Calculated properties

compound, symmetry, method, DOS at E_F [per eV per atom]
CrMn2Co3, Cmmm, r²SCAN, 0.54